First-principles data

Task: estimate the r²SCAN result for W2MoSi6(001) (space group C222) (thickness t = 19.8 Å).
Answer: workfunction 4.16 eV

Task: estimate the GGA-PBE result for the (0001) surface of YGa3 (space group P63/mmc) (6.8 Å film).
Answer: workfunction 3.51 eV

Task: estimate the GGA-PBE result for Ag2PdO2(010) (space group Immm) (thickness t = 4.6 Å).
Answer: workfunction 5.03 eV

Q: What does HSE give for the (0001) surface of trigonal Te (space group P3121) (14.0 Å film)?
A: The workfunction is 4.72 eV.
Experimentally, Te (A8, P3121) has a work function of 4.76 eV (photoelectric).

Task: estimate the GGA-PBE result for a (10-10) slab of titanium monosulfide (around 8 Å in thickness).
Answer: workfunction 3.89 eV

Task: estimate the r²SCAN result for titanium monosilicide(010) (space group Cmmm) (thickness t = 8.4 Å).
Answer: workfunction 3.54 eV

Q: What does DFT-LDA give for delta′-dititanium nitride(001) (thickness t = 6.6 Å)?
A: The workfunction is 3.40 eV.

Task: estimate the GGA-PBE result for TiVCo2Si2(100) (space group Pmn21) (thickness t = 7.2 Å).
Answer: workfunction 4.53 eV

Q: What does GGA-PBE give for half-Heusler MnPtSb(110) (thickness t = 6.6 Å)?
A: The workfunction is 4.53 eV.

Task: estimate the rSCAN result for fcc copper(110) (thickness t = 7.6 Å).
Answer: workfunction 4.56 eV
As measured, it has a work function of 4.7 eV (fcc, (110) face).

Q: What does r²SCAN give for a (11-20) slab of LuLa (around 11 Å in thickness)?
A: The workfunction is 2.75 eV.

Q: What does GGA-PBE give for CsCl-type LaZn(110) (thickness t = 13.3 Å)?
A: The workfunction is 3.05 eV.

Q: What does GGA-PBEsol give for a (110) slab of iron (thickness of about 14 Å, with substitution of the outermost Fe by Ru)?
A: The workfunction is 5.31 eV.

Q: What does DFT-LDA give for IrPt(10-10) (space group R-3m) (thickness t = 6.3 Å)?
A: The workfunction is 5.89 eV.

Q: What does r²SCAN give for Be3Ni(100) (space group I4/mmm) (thickness t = 7.8 Å)?
A: The workfunction is 4.59 eV.

Task: estimate the PBE+D3(BJ) result for a 2D form of In2GaS4 (space group P3m1) (2 ML) (remark: doubtful).
Answer: workfunction 4.14 eV

Task: estimate the DFT-LDA result for a (110) slab of nickel monoaluminide (thickness of about 12 Å, with substitution of the outermost Al by Si).
Answer: workfunction 5.09 eV

Task: estimate the optB88-vdW result for IrCoCdSi(110) (space group P4mm) (thickness t = 4.0 Å).
Answer: workfunction 4.67 eV

Task: estimate the GGA-PBEsol result for In_Pt in a sheet of platinum ditelluride (25% In substitution).
Answer: workfunction 4.77 eV

Task: estimate the r²SCAN result for a (100) slab of platinum digermanide (around 12 Å in thickness).
Answer: workfunction 4.86 eV

Q: What does r2SCAN+rVV10 give for a (100) slab of SrAl4 (around 11 Å in thickness)?
A: The workfunction is 3.79 eV.

Task: estimate the GGA-PBE result for ordered PtGe0.5Si0.5(010) (space group P21/m) (thickness t = 7.4 Å).
Answer: workfunction 4.70 eV

Q: What does GGA-PBE give for CoAg(11-20) (space group P-6m2) (thickness t = 6.7 Å)?
A: The workfunction is 4.07 eV.

Task: estimate the GGA-PBE result for the (110) surface of gupeiite (triiron silicide) (thickness t = 3.9 Å).
Answer: workfunction 4.57 eV